Computed values

yttrium chromate(V) (space group No. 14); HSE06; sizes of the largest moments within atomic spheres (Cr) 0.78 μB
Co2MgNiO6 (space group No. 2); HSE06; calculated least direct gap 2.11 eV